Computed values

- tetragonal NaLiSe in P4/nmm: PBEsol bulk modulus K 32 GPa
- hexagonal ScRhGa in P-6m2: PET-MAD-S 1.6 (machine-learned potential) frequency of the lowest Γ-point optical mode (negative values denote imaginary frequencies) 108.7 cm-1
- tetragonal Ta3PdZn2 in P4/mmm: vdW-DF2 average DOS within approximately ±0.4 eV of the Fermi level 0.959 states/eV per atom
- orthorhombic LiAgS in Cmme: PBEsol transverse sound velocity vt of the polycrystalline aggregate 1.682 km s⁻¹, ΘD (elastic) 213.5 K
- monoclinic Pb3Hg2Se3Te2 in Cm: HISS+SOC (remark: doubtful: it relaxed to a cell whose proportions differ from the given one's by over 8%) computed minimum direct band gap 0.921 eV
- rhombohedral VNbMoP3 in R3: PBEsol ΔHf -0.9 eV atom⁻¹
- tetragonal Fe6SbSi in P4/mmm: PBEsol c13 189.8 GPa, c33 222.1 GPa, c44 135.7 GPa, max. atomic spin moment ms 2.688 μ_B, Voigt-Reuss-Hill Poisson ratio ν_VRH 0.337, longitudinal sound velocity vl (polycrystalline) 6.003 km s⁻¹
- hexagonal Cs2Be2PAs in P-6m2: r2SCAN (remark: without LO-TO splitting) maximum zone-center phonon frequency (no LO-TO splitting) 552 cm-1
- tetragonal LaTiPt2Zn in I-4m2, +1.5% biaxial strain in the (100) plane: OFR2 average DOS within approximately ±0.2 eV of the Fermi level 1.019 states/eV per atom
- cubic Hf3Rh in Fm-3m: r2SCAN (remark: doubtful: two programs disagree under PBEsol) e-ph coupling constant 1.227
- monoclinic Ir2SbAsTe2 in Pm: PBEsol mean atomic volume 22 Å³ per atom
- monoclinic Hf2TiS5Se in Cm, +1.5% uniaxial strain along [100]: rVV10 (remark: without LO-TO splitting) maximum zone-center phonon frequency (no LO-TO splitting) 325 cm-1
- orthorhombic HfPbGe2O8 in Cmmm: mBJ computed minimum direct band gap 2.389 eV
- hexagonal MoGaB4 in P6/mmm: MACE-MPA-0 (machine-learned potential) bulk modulus K 130 GPa
- triclinic PbBiVO5 in P-1: r2SCAN (remark: without LO-TO splitting) maximum zone-center phonon frequency (no LO-TO splitting) 864 cm-1
- Na3HgF6 in R3, at 16 GPa: PBEsol (remark: without LO-TO splitting) maximum zone-center phonon frequency (no LO-TO splitting) 488 cm-1